Simulation summary

Calculations on EtSH adsorbed on Si(100)-(2×1), with one F on each dimer atom (coverage 0.85 per nm², intact) with r2SCAN+rVV10 yield a closest nonbonded contact between adsorbate S and surface Si of 3.58 Å.